Computed values

At the PBEsol on r2SCAN geometries level, Cd on Cu's site at the coherent twin boundary on (111) in Cu (space group Fm-3m) (remark: not checked against measurements) shows a segregation energy at the site closest to the fault plane (negative = bound) of -0.029 eV.

According to r²SCAN, a Zn atom (neighbours O at 1.99, 2.04 and 2.06 Å; H at 1.71 Å; nearest metal Ga at 3.13 Å; 1.71 Å from the defect) at an O vacancy holding one H (charge 0; as H on metal; the missing O was bonded to 4 Zn; nearest metals Zn at 2.0 Å, Zn at 2.0 Å, Zn at 2.0 Å, Zn at 2.2 Å and Zn at 3.2 Å) in amorphous 1:3:6 indium-gallium-zinc oxide (remark: not checked against measurements; a learned potential made the glass; it may ionize in a larger cell; the isotropic part lacks core polarization; this form is never the stable one in HSE06) has an isotropic HFCC of ⁶⁷Zn of -16.9 MHz, a smallest-magnitude principal value of the ⁶⁷Zn hyperfine tensor of -14.4 MHz, a principal ⁶⁷Zn HFCC (middle in magnitude) of -17.0 MHz and a ⁶⁷Zn hyperfine principal value (largest in magnitude) of -19.3 MHz.

According to r2SCAN+rVV10, acetone adsorbed on W(110), with half a layer of O in threefold hollows (2×1) (coverage 0.88 per nm², intact) has a shortest O-W bond length between adsorbate and surface of 2.19 angstrom, a largest change in carbon-oxygen bond length on adsorption of 0.050 angstrom and a largest Δr(C–C) upon adsorption of -0.033 angstrom.

According to scalar-relativistic r2SCAN, a two-atom system of uncharged Mg and Ca in free space (ΔE = E$_{pair}$ − ΣE_atom, lowest electronic state identified) (remark: not checked against measurements) has an interaction energy ΔE$_{int}$ at 2.6 Å of 0.884 eV, an interaction energy ΔE$_{int}$ at 2.8 Å of 0.566 eV, an interaction energy ΔE$_{int}$ at 3 Å of 0.207 eV, an interaction energy ΔE$_{int}$ at 3.25 Å of -0.042 eV and an interaction energy ΔE$_{int}$ at 3.5 Å of -0.152 eV.

At the RPBE on r2SCAN+rVV10 geometries level, a short-circuited thin-film capacitor of (001)-oriented P4mm PbTiO$_{3}$ contacted by the SrO planes of two SrRuO$_{3}$(001) electrodes (17 cation planes with TiO$_{2}$ outermost, ε$_{biaxial}$ = -1%, SrRuO$_{3}$ (Pm-3m perovskite) strained to the film's in-plane cell, sharp-interface monodomain model) (remark: the same calculation in HSE06 missed its lab check; sensitive to spin; carriers spilled into the film in r2SCAN+rVV10, so barriers and fields reflect a pinned band edge, not the interface) shows an electron barrier Φ$_{e}$ at the interface with negative bound polarization charge of 1.27 eV, an electron barrier height for polarization directed toward the interface of -0.27 eV, a p-type SBH (polarization away from the interface) of 0.38 eV and a hole barrier Φ$_{h}$ at the interface with positive bound polarization charge of 1.92 eV.

According to HSE06 (partly with r2SCAN force constants) + T-matrix and Boltzmann transport, a W atom occupying an In lattice site in indium phosphide (defect density 1e20 cm-3, +1 charge state, 2 unpaired spins, electron-phonon scattering not included) (remark: the same calculation in r2SCAN missed its lab check on dopants that give free carriers; leaves out scattering by the defect's spin or reorientation) has a lattice thermal conductivity at 300 K with defect scattering from the mass difference only of 37.3 W/mK.

At the PW6B95-D3(BJ)//ωB97X-D3(BJ) level, the oxo-transfer reaction MoO$_{3}$ + CO → MoO$_{2}$ + CO$_{2}$ in the gas phase (remark: the same calculation in ωB97M-V missed its lab check on activation energies) shows an enthalpy of activation at 298 K (triplet pathway, from separated reactants) of 143.7 kJ mol⁻¹.

According to transition-state theory on rev-vdW-DF2//r2SCAN+rVV10, the reaction SiMe3(NMe2) → SiMe3* + NMe2* (with further changes of bonds; SiMe3(NMe2) = (dimethylamino)trimethylsilane) on hexagonal La$_{2}$O$_{3}$(0001) surface with a hydroxyl density of 10.0 OH/nm² (A = 1.20 nm², P = 10 Pa) (remark: this method missed its lab check on sticking probabilities; the slab has a lower form; the surface has many forms, and lower ones may exist; with estimated vibrations) has a common logarithm of the forward reaction rate coefficient (per second, from the adsorbed state) at 250 °C of -0.1.

According to r2SCAN on r2SCAN+rVV10 geometries, a C atom (in C5H9N2, which has no bond to the surface; bonded to H and 2 N) of reacted 1,3-dimethylimidazol-2-ylidene (turned into C5H9N2 (with H from the slab, with no bond to the surface)) on amorphous SiO$_{2}$ bearing 4.1 OH groups per square nanometer (0.69 nm⁻² coverage) (remark: one small patch, and a learned potential made the glass; the surface is metastable, as it has a lower form; other products may be lower) has a Bader charge on C in the ground state of 1.05 e, a QTAIM charge of C in the presence of the core hole, including the hole's charge of -0.18 e and a Bader electrons gained by the adsorbate upon core-hole creation (overestimates the charge transfer) of 0.07.

According to HSE, a Rh atom occupying a Si lattice site in zinc-blende Si$_{0.5}$Ge$_{0.5}$ (ordered compound, not a random alloy, M$_{tot}$(q = 0) = 1 μB, M$_{tot}$(q = -1) = 0 μB) (remark: the same atoms are lower as another defect; such barriers missed their lab check, and real ones can be far lower) has a nonradiative electron capture barrier in the Marcus approximation, charge state 0 before capture of 0.02 eV and a Marcus-theory energy barrier to hole capture, initial charge -1 of 0.41 eV.

According to r²SCAN, Sn on the Al site at the (101)[010] symmetric tilt grain boundary in θ-CuAl$_{2}$ (X_Al substitutional at the GB, distance to GB plane 1.6 Å, one X atom per 0.92 nm²) (remark: not checked against measurements; a lower structure of the clean boundary exists) has an E$_{seg}$ vs. substitutional solute in bulk CuAl$_{2}$ (E$_{seg}$ < 0: segregation favored) of -0.10 eV.

According to HSE, Ca-Ge co-doped wurtzite GaN with 16.7% Ca and 16.7% Ge on the cation sites (zero external stress, random alloy modelled by one Ga$_{32}$Ca$_{8}$Ge$_{8}$N$_{48}$ SQS) (remark: the same calculation in r2SCAN+rVV10 missed its lab check) has a high-frequency dielectric constant perpendicular to the c axis of 5.21 and an ε$_{∞}$ parallel to c of 5.29.

At the r²SCAN level, an O atom (bonded to 1 In, 2 Ga and 1 Zn; 2.73 Å from the defect) at an O vacancy holding one H (charge -1; as H on metal; the missing O was bonded to 2 In and 1 Ga; nearest metals In at 1.9 Å, In at 2.1 Å, Ga at 2.9 Å, In at 3.1 Å and Ga at 3.2 Å) in amorphous In-Ga-Zn oxide (In:Ga:Zn = 4:2:3) (remark: such values missed their lab check; a learned potential made the glass; it may ionize in a larger cell; metals trap two of the electrons, and in HSE06 such forms are almost never as stable as charge +1; includes a lasting rearrangement of the glass) shows a ¹⁷O quadrupole coupling constant (C_Q) of -3.07 MHz and an EFG asymmetry parameter η of 0.88.

According to r²SCAN, a Zn atom (bonded to 4 O; 3.69 Å from the defect) at an O vacancy (charge +2; the missing O was bonded to 2 In and 1 Ga; nearest metals In at 2.1 Å, In at 2.5 Å, Ga at 2.6 Å, Ga at 3.2 Å and Zn at 3.6 Å) in InGaZnO$_{4}$ in a low-density amorphous state at 5.53 g/cm³ (remark: not checked against measurements; a learned potential made the glass; includes a lasting rearrangement of the glass; without the cell's charged background, about 0.2 eV higher per unit of positive charge; with the core hole its sign may differ) has an initial-state contribution to the Zn 1s binding energy shift from the average over Zn atoms in the defect-free film of -0.08 eV and a Zn 1s binding energy shift without final-state effects, relative to the same atom in the absence of the defect of 0.08 eV.

According to r²SCAN, molybdenum disilicide (space group I4/mmm) (C11b structure, (110)[1$\bar{1}$1] shear at a constant hydrostatic pressure of 4 GPa, other stress components relaxed, stress and strain relative to the hydrostatic state) has a shear stress (true) at 21% applied shear strain of 31.6 GPa, a shear stress (true) at 24.5% applied shear strain of 32.8 GPa, a shear stress (true) at 28% applied shear strain of 32.5 GPa and a shear stress (true) at 31.5% applied shear strain of 30.2 GPa.

According to GGA-PBEsol, the band of the rock of CH3 bonded to N (mixed with the antisymmetric deformation of CH3 bonded to N; the highest in wavenumber of 4 such; 4 modes per cell) at the reacting site after the step Hf(NMe2)4 → Hf(NMe2)3* + NMe2* on adsorbate-free Ru(0001) (computational cell 1.0 nm² in area) (remark: such values missed their lab check in r2SCAN+rVV10; the product may have lower forms) has a mean harmonic wavenumber weighted by IR intensity of 1218 cm-1.

At the PBE0-D3(BJ) on r2SCAN+rVV10 geometries level, one CH4 molecule in hydrogenated amorphous silicon nitride (SiN:H) with 20% H (modelled as Si44N62H26) (at one cell's lowest site, centred 3.08 Å from the nearest atom of the undisturbed glass, closest contact H to H 2.53 Å) (remark: not checked against measurements; the glass is a bond-switching model) shows a dissolution energy (referenced to the free gas, negative if favorable) of -0.43 eV.

At the r2SCAN+rVV10 level, a single Cr adatom on freestanding monolayer graphene with a divacancy edged by 4 alternating N and O dopants (remark: this method missed its lab check) shows an adsorption energy at the most stable site, relative to the isolated atom (positive = bound) of 3.74 eV, an energy at the most stable site relative to bulk Cr of 0.01 eV and a lowest-energy-site energy with respect to an adatom on the pristine monolayer of -3.32 eV.

At the ωB97M-V/C-PCM//B3LYP-D4 level, the aqueous cleavage of the Hf-O bond of HfF3-OSi(OH)3 (a cluster model of a silicate of Hf) by H3PO4 (3 further explicit waters, etchant at 1 mol/L, a path on which the metal first binds the new group) (remark: this method missed its lab check; includes the metal's uptake of water; the metal may hold too few waters; forms with a further bridge, which can be much lower, were left out) shows a Gibbs energy change ΔG for forming the prereaction complex from the separated reactants at 25 °C of -129.3 kJ mol⁻¹, a Gibbs energy change at 25 °C from the separated reactants to the first intermediate (bond uncleaved, metal bearing a new group other than water) of -70.5 kJ mol⁻¹, a free energy of intermediate 2, with the bond unbroken and a new non-aqua ligand on the metal centre, relative to the isolated reactants at 25 °C of -149.3 kJ mol⁻¹, a Gibbs energy ΔG of transition state 3 (hydrogen transfer step) with respect to infinitely separated reactants at 25 °C of -116.6 kJ mol⁻¹, a relative Gibbs energy of IM3 (bond unbroken, new non-aqua ligand on the metal center, separated reactants = 0, 25 °C) of -126.4 kJ mol⁻¹ and a Gibbs free energy of the product complex relative to the separated reactants at 25 °C of -133.2 kJ mol⁻¹.

At the rev-vdW-DF2 level, the elementary step SiHCl$_{3}$* + * → SiCl$_{3}$* + H* on C54-TiSi$_{2}$(111) with Si termination (remark: this method missed its lab check; an earlier saddle may be higher; only an estimate, as no saddle converged; the top lies below the separated reactants or products) shows a saddle-point energy with respect to the gaseous reactant of -0.41 eV.

At the transition-state theory on rev-vdW-DF2//r2SCAN+rVV10 level, the reaction [C6H5S]* + Hf(NMe2)4 → NMe2* + [C6H5S]Hf(NMe2)3 (Hf(NMe2)4 = tetrakis(dimethylamido)hafnium) at a full inhibitor layer of benzenethiol (bound by PhSH + OH* → C6H5S* + H2O; 4.2 per nm²), less one molecule per cell, on amorphous HfO2 with 6.7 OH per nm² (1.19 nm² cell, gas at 10 Pa) (remark: not checked against measurements; from a constrained structure, not a true saddle; one patch of a glass that a learned potential made; the separated products may be too high; the true top may be higher; with estimated vibrations) shows a common logarithm of the net per-site reaction rate in s⁻¹ at 150 °C, competition from other reactions ignored of -1.2, a common logarithm of the net per-site reaction rate in s⁻¹ at 250 °C, competition from other reactions ignored of -2.1 and a common logarithm of the net per-site reaction rate in s⁻¹ at 350 °C, competition from other reactions ignored of -2.8.

At the PBEsol + harmonic transition-state theory on rescaled r2SCAN geometries and vibrations level, interstitial H ($\mathrm{H_{i}}$) diffusion in dititanium nitride (space group P4$_{2}$/mnm) (slowest diffusion direction, in the (001) plane, tunneling neglected) (remark: not checked against measurements; rough, as the barrier is comparable to kT) shows a log10 of the diffusion coefficient in m²/s at 100 °C of -20.3, a log10 of the diffusion coefficient in m²/s at 400 °C of -14.2, a log10 of the diffusion coefficient in m²/s at 800 °C of -11.4, an activation energy for diffusion from the Arrhenius slope at 400 °C of 1.01 eV and a log₁₀[D₀/(m² s⁻¹)] at 400 °C of -6.7.

According to GGA-PBEsol, wurtzite AlN with B on 4.17% of the cation sites ((0001) film at -2% biaxial strain, one quasi-random Al46B2N48 cell, uniform polarization reversal through the layered hexagonal structure) (remark: the same calculation in r2SCAN+rVV10 missed its lab check; real films switch at far lower fields) has a theoretical intrinsic coercivity from the steepest slope of the polarization-reversal path, forward of 44.2 MV/cm and an E$_{c}$,int from the path's maximum slope, backward direction of 44.2 MV/cm.

At the ωB97M-V/C-PCM//B3LYP-D4 level, the reaction H$_{2}$O$_{2}$ + GeHF(GeH$_{3}$)$_{2}$ → H$_{2}$O + GeHF(GeH$_{3}$)(OGeH$_{3}$) in aqueous solution (undissociated solutes at 1 mol L⁻¹ in pure water, no explicit solvent molecules) (remark: checked against only a few measurements) shows a Gibbs free energy change for the reaction at 25 °C of -362.2 kJ mol⁻¹.